First-principles data

β-V$_{2}$O$_{5}$, $\mathrm{Ag_{V}}$ defect (4-fold site), substituted fraction x = 1/8
functional: vdW-DF2
remark: doubtful: it includes the strain energy of another functional's geometry
energy of substitution: 10.09 eV

orthorhombic CaGeO$_{3}$ perovskite, $\mathrm{Sn_{Ca}}$ defect, substituted fraction x = 1/8
functional: DFT (PBEsol)
energy of substitution: 5.29 eV

CuRh$_{5}$Sc$_{2}$B$_{2}$ (P4/mbm, no. 127), $\mathrm{Ga_{B}}$ defect, substituted fraction x = 1/8
functional: PET-OMat-S (machine-learned potential)
energy of substitution: 1.16 eV

Y$_{8}$BTe$_{4}$S$_{3}$ (R-3m, no. 166), $\mathrm{C_{S}}$ defect, substituted fraction x = 1/6
functional: DFT (PBEsol)
energy of substitution: 3.43 eV

thortveitite (Sc$_{2}$Si$_{2}$O$_{7}$), $\mathrm{As_{Sc}}$ defect, substituted fraction x = 1/8
functional: DFT (PBEsol)
energy of substitution: 7.31 eV

Sc2C (P-3m1), Ta substituting for Sc, 1 in 18
functional: vdW-DF-cx
remark: doubtful: it includes the strain energy of another functional's geometry
energy of substitution: 0.16 eV

chalcopyrite CdGeAs$_{2}$, $\mathrm{W_{Ge}}$ defect, substituted fraction x = 1/8
functional: hybrid DFT (HSE06)
remark: doubtful: it includes the strain energy of another functional's geometry
energy of substitution: 2.23 eV

4H-Ge (P63/mmc), Ti substituting for Ge (site 2 of 2), 1 in 32
functional: rev-vdW-DF2
remark: doubtful: it includes the strain energy of another functional's geometry
energy of substitution: 1.34 eV

Ba2ZnO3 (C2/c), As substituting for O (site 1 of 4), 1 in 12
functional: DFT (r2SCAN)
energy of substitution: 4.92 eV

Ag2CdSnSe4 (I-42m), Cl substituting for Se, 1 in 20
functional: AM05
remark: doubtful: it includes the strain energy of another functional's geometry
energy of substitution: -0.04 eV

HgKRbTe (F-43m, no. 216), $\mathrm{Sr_{K}}$ defect, substituted fraction x = 1/8
functional: DFT-LDA
remark: doubtful: it includes the strain energy of another functional's geometry
energy of substitution: -0.15 eV

CaCuO2 (P4/mmm), S substituting for O, 1 in 16
functional: optPBE-vdW
remark: doubtful: it includes the strain energy of another functional's geometry
energy of substitution: 3.00 eV

Gd$_{2}$Si$_{2}$O$_{7}$ (C2/m, no. 12), $\mathrm{In_{Si}}$ defect, substituted fraction x = 1/6
functional: PET-OMat-S+D3(BJ) (machine-learned potential)
energy of substitution: 6.49 eV

wolframite-type TaScO$_{4}$ (P2/c, no. 13), $\mathrm{Hf_{Sc}}$ defect, substituted fraction x = 1/4
functional: MS1
remark: doubtful: it includes the strain energy of another functional's geometry
energy of substitution: 1.86 eV

LaPd2F8 (C2/m), Ni substituting for Pd, 1 in 6
functional: hybrid DFT (HSE06)
remark: doubtful: the cells may be in different spin or electronic states, so their differences needn't come from the stated change
energy of substitution: -3.13 eV

Bi$_{3}$Sb$_{3}$S$_{4}$Te$_{5}$ (P1, no. 1), $\mathrm{Mg_{Bi}}$ defect (next to 3 S and 3 Te), substituted fraction x = 1/6
functional: HSE06+D3(BJ)
energy of substitution: -1.53 eV

Nb$_{2}$WTi$_{2}$C$_{5}$ (R3m, no. 160), $\mathrm{Hf_{Nb}}$ defect (site 2 of 2), substituted fraction x = 1/8
functional: DFT (PBEsol)
energy of substitution: -0.61 eV

ordered InP$_{0.5}$As$_{0.25}$Sb$_{0.25}$ (I-4, no. 82), $\mathrm{Se_{P}}$ defect (site 1 of 2), substituted fraction x = 1/10
functional: DFT-LDA
remark: doubtful: it includes the strain energy of another functional's geometry
energy of substitution: -0.30 eV

LaKSiS$_{4}$ (P2$_{1}$, no. 4), $\mathrm{Pb_{K}}$ defect, substituted fraction x = 1/4
functional: r2SCAN+rVV10
remark: doubtful: it includes the strain energy of another functional's geometry
energy of substitution: 3.40 eV

ordered Mg$_{0.125}$Cd$_{0.875}$S$_{0.125}$Se$_{0.875}$ (P3m1, no. 156), $\mathrm{Ga_{Cd}}$ defect (site 6 of 7), substituted fraction x = 1/21
functional: hybrid DFT (HSE06)
remark: doubtful: it includes the strain energy of another functional's geometry
energy of substitution: 1.17 eV

Al$_{2}$CS (P-4m2, no. 115), $\mathrm{Sn_{Al}}$ defect, substituted fraction x = 1/16
functional: hybrid DFT (HSE06)
remark: doubtful: it includes the strain energy of another functional's geometry
energy of substitution: 2.64 eV

ordered Cd$_{0.5}$Hg$_{0.5}$Te (P3m1, no. 156), $\mathrm{Al_{Cd}}$ defect (site 3 of 3), substituted fraction x = 1/9
functional: r2SCAN+D3(BJ)+SOC
remark: doubtful: it includes the strain energy of another functional's geometry
energy of substitution: 0.60 eV

La3Cu3Bi4 (I-43d), Sb substituting for Bi, 1 in 16
functional: SevenNet-0+D3(BJ) (machine-learned potential)
energy of substitution: -0.43 eV

Mo7Cr (R-3m), Cu substituting for Cr, 1 in 4
functional: DFT (r2SCAN)
remark: doubtful
energy of substitution: 0.54 eV